r2SCAN+rVV10 run on fluorinated (1̄11) facet of m-ZrO₂ carrying 18.0 F per square nanometre, top Zr atom (originally bonded to 6 F; already out on the surface, 6.4 Å from its lattice site) carrying 3 I (the surface has 3 F fewer), with surface reconstruction, 1.33 nm² surface cell (remark: the surface has many rebuilt forms, and lower ones may exist; the surface is metastable, as it has a lower form) finished: Bader net atomic charge (NAC) of Zr = 2.29 e, overall QTAIM (Bader) charge of the ligands = -1.47 e, outward displacement Δz of the zirconium atom = 0.03 Å, shortest surface bond of the Zr atom = 2.19 Å, number of bonds still linking the Zr atom to the surface = 3